Formula & Symmetry & System & Method & Remark & E$_{form}$ [eV] \\
\hline
Cs$_2$Pt$_3$S$_4$ & Fmmm & neutral V$_\text{S}$ defect, 36-atom simulation cell, with respect to the elemental phases & DFT-PBEsol & - & 2.35 \\
ZrAsS & C2/m & neutral V$_\text{Zr}$ defect, 30-atom simulation cell, with respect to the elemental phases & PET-MAD-S 1.6 (machine-learned potential) & - & 5.81 \\
InGa$_6$As$_4$Sb$_3$ & P1 & neutral Sb$_\text{As}$ defect (site 1 of 4), 28-atom simulation cell, with respect to the elemental phases & r2SCAN+rVV10 & - & 0.45 \\
GdBiO$_3$ & Cm & neutral V$_\text{O}$ defect (site 4 of 4), 30-atom simulation cell, with respect to the elemental phases & SevenNet-0 (machine-learned potential) & - & 4.10 \\
ordered Ga$_{0.5}$Al$_{0.5}$Bi & R3m & neutral V$_\text{Bi}$ defect (next to 3 Al and 1 Ga), 28-atom simulation cell, with respect to the elemental phases & DFT (LDA) & doubtful: it includes the strain energy of another functional's geometry & 2.72 \\
AgHgPS$_4$ & Pc & neutral V$_\text{P}$ defect, 28-atom simulation cell, with respect to the elemental phases & AM05 & doubtful: it includes the strain energy of another functional's geometry & 3.15 \\
SnGe$_{11}$ & P-4m2 & neutral V$_\text{Ge}$ defect (site 1 of 6), 24-atom simulation cell, Ge-rich chemical potentials & AM05+SOC & doubtful: it includes the strain energy of another functional's geometry & 2.48 \\
SrCaGa4O8 & Imm2 & neutral O interstitial, 28-atom cell, from the pure elements & SevenNet-l3i5 (machine-learned potential) & - & 1.24 \\
In3Ga2Al2P7 & R3m & neutral In-on-Ga antisite (site 2 of 2), 42-atom cell, from the pure elements & DFT (r2SCAN) & - & 0.19 \\
NiCu$_3$ & I4/mmm & neutral Cu$_\text{Ni}$ defect, 32-atom simulation cell, Cu-rich chemical potentials & vdW-DF2 & doubtful: it includes the strain energy of another functional's geometry & 0.52 \\
MgInBi & Pnma & neutral Bi$_\text{In}$ defect, 24-atom simulation cell, with respect to the elemental phases & r2SCAN+SOC & doubtful: it includes the strain energy of another functional's geometry & 0.54 \\
NaFe2BiO6 & R3 & neutral Na vacancy, 40-atom cell, from the pure elements & r2SCAN+rVV10 & doubtful: it includes the strain energy of another functional's geometry & 4.49 \\